[DD-PBE0 on HSE06 geometries] Si, ruthenium in an interstitial position (Ru_i), charge -1, spin 1/2, about D2d symmetry, nucleus: Ru with 10 Si at 2.44 to 2.73 Å, part of the defect and with the most spin (remark: not checked against measurements): quadrupolar coupling constant of ruthenium-101 = -71.7 MHz
[r2SCAN on HSE06 geometries] monoclinic HfO2, ruthenium atom occupying a hafnium lattice site (Ru_Hf), charge +1, spin 3/2, about C1 symmetry, nucleus: Ru with 6 O at 1.87 to 2.06 Å, part of the defect and with the most spin (remark: not checked against measurements): quadrupolar coupling constant of ruthenium-101 = 54.7 MHz
[r2SCAN on HSE06 geometries] ZnO, ruthenium atom occupying a zinc lattice site (Ru_Zn), charge +3, spin 1/2, about Cs symmetry, nucleus: Ru with 5 O at 1.77 to 2.08 Å, part of the defect and with the most spin (remark: not checked against measurements): quadrupolar coupling constant of ruthenium-101 = -253 MHz